r²SCAN gives TaTi3N (space group C2/m) a mean Bader charge (Ti) of 1.08 e, a mean Bader charge (Ta) of -1.21 e and a mean Bader charge (N) of -2.04 e.
r2SCAN+U predicts that In2CrF5 (space group P-1) has a magnetisation of 0.26 T.
r2SCAN+rVV10 predicts that C14H14N4O4 (space group P-1) has a shear modulus of 9.6 GPa, a Young's modulus of 24.8 GPa, a Poisson ratio of 0.29, a density of 1.55 g/cm³, a hydrostatic bulk modulus of 13.8 GPa and a universal anisotropy index of 8.4.
r2SCAN shifted to the HSE06 gap predicts that Cs3SbF6 (space group R3) has a refractive index at 589 nm (across c) of 1.59 and a refractive index at 589 nm (along c) of 1.57.
HSE06 gives CrMnCa2O6 (space group P-1) a computed band gap of 1.98 eV.
r²SCAN predicts that Ag6Se2S (space group P4_2/mnm) has a mean Bader charge (Ag) of 0.31 e, a mean Bader charge (Se) of -0.55 e and a mean Bader charge (S) of -0.73 e.
r²SCAN gives SnMn2Zr2 (space group Cmmm) a states at the Fermi level of 0.74 per eV per atom.
r²SCAN predicts that Sc4Rh2PtZn (space group R-3m) has a unscreened plasma energy of free electrons of 4.66 eV, a least unscreened plasma energy over polarisations of 4.58 eV, a lowest plasmon of 12.58 eV, a plasmonic quality −ε1/ε2 at 633 nm of 0.54, a sunlight absorbed by an opaque piece of 39 % and a daylight through a 10 nm film of 48 %.
r²SCAN predicts that PbTlLiO4 (space group Imma) has an electron mass (along a) of 0.32 m_e, an electron mass (along c) of 0.33 m_e and an electron mass (along b) of 0.34 m_e.
r²SCAN gives Ga6Co6Hf (space group Immm) a volume of 13.3 Å³/atom.
r²SCAN predicts that PtMn2Nb (space group P4/mmm) has a formation energy of -0.40 eV/atom.
r2SCAN+rVV10 gives C11H7NO6 (space group P-1) a mean electron effective mass of 6.20 m_e.
r2SCAN shifted to the HSE06 gap gives Pr2O3 (space group Ia-3) an onset of direct absorption at 10 per μm of 5.71 eV, a direct absorption at 589 nm of 0.00 per μm and an efficiency of an ideal solar cell 0.5 μm thick by direct absorption of 0.0 %.
r²SCAN gives Au2MgLu (space group Fm-3m) an absorption of a small sphere in water (400 to 700 nm) of 41 μm²/μm³ and an absorption of a small sphere in water (700 to 1350 nm) of 1.4 μm²/μm³.
r²SCAN predicts that AlAg5 (space group P-62m) has a states at the Fermi level of 0.23 per eV per atom.
r2SCAN+U gives FeNdO3 perovskite a distance to the next valence band of its spin of 0.00 eV.
r²SCAN gives RhTiSi2 (space group Pnma) a mean Bader basin volume (Ti) of 10.2 Å³, a mean Bader basin volume (Rh) of 18.1 Å³ and a mean Bader basin volume (Si) of 13.9 Å³.
r²SCAN gives ZnIrY (space group P-62m) a nearest neighbours (Ir–Zn) of 2.62 Å and a nearest neighbours (Y–Ir) of 2.88 Å.
r²SCAN predicts that Rh2CeP2 (space group P4/nmm) has a mean Bader charge (Ce) of 1.59 e, a mean Bader charge (Rh) of -0.38 e and a mean Bader charge (P) of -0.42 e.
r²SCAN gives UMn3Na3Se8 (space group R-3m) a volume of 23.7 Å³/atom.
r²SCAN gives Al2GaTi3 (space group Cmmm) a reflectance (450 nm) of 49 %, a reflectance (550 nm) of 49 %, a reflectance (633 nm) of 49 % and a reflectance (650 nm) of 50 %.
r2SCAN+rVV10 shifted to the HSE06 gap gives C16H17BrO4 (space group P2_1) a refractive index at long wavelengths of 1.68, an electronic permittivity of 2.84, a refractive index at 589 nm of 1.72, a birefringence at long wavelengths of 0.146, a birefringence at 589 nm of 0.149 and a Abbe number of 26.
r²SCAN predicts that SrEuCN2Br2 (space group Cm) has a volume of 22.7 Å³/atom.
r2SCAN shifted to the HSE06 gap + spin-orbit coupling gives AuCs4BrF2 (space group I4/mmm) an onset of direct absorption at 1 per μm of 3.26 eV, a computed onset above band gap of 0.06 eV, an onset of direct absorption at 10 per μm of 3.82 eV, a direct absorption at 589 nm of 0.00 per μm and an efficiency of an ideal solar cell 0.5 μm thick by direct absorption of 2.4 %.
r²SCAN gives IrAc2CaO6 (space group P2_1/c) a mean Bader charge (Ca) of 1.53 e, a mean Bader charge (Ac) of 2.27 e, a mean Bader charge (Ir) of 1.72 e and a mean Bader charge (O) of -1.30 e.
r²SCAN predicts that Nb12Ge3As (space group Pmmm) has a unscreened plasma energy of free electrons of 3.19 eV, a least unscreened plasma energy over polarisations of 3.13 eV, a lowest plasmon of 19.94 eV, a sunlight absorbed by an opaque piece of 39 %, a daylight through a 10 nm film of 16 % and a width of hyperbolic range of 0.00 eV.
r²SCAN predicts that CuVSb (space group P4/nmm) has a reflectance (450 nm) of 49 %, a reflectance (550 nm) of 47 %, a reflectance (633 nm) of 48 % and a reflectance (650 nm) of 49 %.
r2SCAN+U+rVV10 predicts that Ga2CoI8 (space group C2/m) has a computed least direct gap of 1.99 eV and a computed band gap with spin-orbit coupling of 1.67 eV.
r²SCAN gives Al3MnHf3Ge2 (space group P-62m) a nearest neighbours (Mn–Al) of 2.50 Å, a nearest neighbours (Al–Ge) of 2.60 Å and a nearest neighbours (Hf–Mn) of 2.63 Å.
r²SCAN predicts that ZnNi4Y2Ge3 (space group P-4m2) has an electrons per atom (filled shells, Ge 4s) of 1.4, a band centre from the Fermi level (filled shells, Ge 4s) of -9.23 eV, an electrons per atom (filled shells, Ge 4p) of 3.3 and a band centre from the Fermi level (filled shells, Ge 4p) of -3.38 eV.
r²SCAN predicts that Y6SiAs2S3 (space group C2/m) has an absorption of a small sphere in water (400 to 700 nm) of 14 μm²/μm³ and an absorption of a small sphere in water (700 to 1350 nm) of 17 μm²/μm³.
r²SCAN predicts that AlIr4Sr2Ge3 (space group P-4m2) has a formation energy of -0.72 eV/atom.